DFT results

HSE06 gives Ag2MgGeTe4 [I-4] a total magnetic moment per atom of 0.00 μB per atom. G0W0 with spin-orbit coupling predicts that tetragonal AgCdBeInTe$_{4}$ [#82] has a computed band gap of 1.18 eV. r2SCAN gives tetragonal Mn$_{4}$FeAl$_{5}$Si$_{5}$ [#107] a bulk modulus of 185 GPa. r2SCAN+rVV10 gives triclinic Li$_{6}$PdSc$_{2}$O$_{7}$ [#2] an average volume per atom of 10.4 Å³ per atom. r2SCAN gives orthorhombic Mg$_{5}$Al$_{6}$O$_{14}$ [#51] a ΔE$_{f}$ of -3.17 eV atom⁻¹. Eliashberg theory (on r2SCAN's linear response, with PBEsol's spin-orbit correction) gives 1T-SiTe$_{2}$ [#164] a Sommerfeld constant from r2SCAN with any spin-orbit coupling correction included of 6.17 mJ/(mol K²), an anisotropic Eliashberg T$_{c}$ (r2SCAN, with any spin-orbit correction) of 4.3 K, an EPC constant λ of 0.79, an isotropic Migdal–Eliashberg critical temperature of 3.9 K, a superconducting gap variation across the Fermi surface (r2SCAN, SOC-corrected where applicable) of 26 % and a defect-free London length λ$_{L}$ calculated with r2SCAN, including the spin-orbit correction if any of 84 nm. r2SCAN predicts that rhombohedral CaYPS [#160] (carriers: holes, per-atom: 0.1) has a SC transition temperature (r2SCAN, hole-doped, 0.1 h⁺/atom) of 0.0 K, a superconducting critical temperature T$_{c}$ at a hole doping of 0.1 per atom (anisotropic theory, r2SCAN) of 0.0 K, an EPC constant λ at a p-type doping level of 0.1 holes/atom (r2SCAN) of 0.29 and a logarithmic average phonon frequency ω$_{log}$ at 0.1 holes per atom in r2SCAN of 16.1 meV. HSE06+D3 gives zinc-blende GaP [F-43m] (temperature: 300) a largest principal value of the lattice thermal conductivity tensor at 300 K (HSE06, phonon BTE) of 127.25 W/m-K, a mean lattice contribution to the thermal conductivity at 300 K with all elements monoisotopic (Boltzmann equation, HSE06) of 145.39 W/m-K, a 4-phonon scattering normalised by total scattering for heat-transporting modes at 300 K (phonon Boltzmann equation, HSE06 hybrid DFT) of 18.0 %, a κ-weighted median phonon MFP (HSE06, BTE, 300 K) of 892.0 nm, a HSE06 lattice thermal conductivity in the a direction at 300 K from the phonon BTE of 127.25 W/m-K and a κ$_{ph}$,b (300 K, HSE06 BTE) of 127.25 W/m-K. When it is measured, the thermal conductivity is 75 W/(m K) (300 K). r2SCAN predicts that monoclinic Tl$_{8}$YBi$_{7}$O$_{16}$(010) [#3] has a surface energy per unit area of 0.07 J/m^2. r2SCAN+U predicts that trigonal ordered Hf$_{0.8}$Ti$_{0.2}$O [#157] has a bulk modulus of 209 GPa. HSE06 gives calcium-ferrite-type CaCo$_{2}$O$_{4}$ (temperature: 300) a largest principal value of the lattice thermal conductivity tensor at 300 K (HSE06, phonon BTE) of 52.04 W/m-K, a mean lattice contribution to the thermal conductivity at 300 K with all elements monoisotopic (Boltzmann equation, HSE06) of 30.30 W/m-K, a 4-phonon scattering normalised by total scattering for heat-transporting modes at 300 K (phonon Boltzmann equation, HSE06 hybrid DFT) of 2.4 %, a κ-weighted median phonon MFP (HSE06, BTE, 300 K) of 59.0 nm, a HSE06 lattice thermal conductivity in the a direction at 300 K from the phonon BTE of 18.30 W/m-K and a κ$_{ph}$,b (300 K, HSE06 BTE) of 52.04 W/m-K. r2SCAN gives rhombohedral PdTe [#160] a volumetric mass density of 8.44 g/cm³, a signed distance to the hull of all other phases (positive above) of 2 meV/atom and a DOS at the Fermi level of 0.43 per eV per atom. Experimentally, PdTe (kotulskite, nickeline type, P63/mmc) has a density of 9.18 g/cm³.